amorphous InGaZnO4 (cooled at 270 K/ps), O atom (bonded to 1 In, 1 Ga and 1 Zn; 3.52 Å from the defect) at an O vacancy (charge 0; the missing O was bonded to 2 In and 1 Zn; nearest metals Zn at 1.7 Å, In at 1.8 Å, In at 2.3 Å, Ga at 3.2 Å and Ga at 3.2 Å); HSE06 on r²SCAN geometries (remark: such values missed their lab check; a learned potential made the glass); nuclear quadrupole coupling constant C_Q of ¹⁷O 5.59 MHz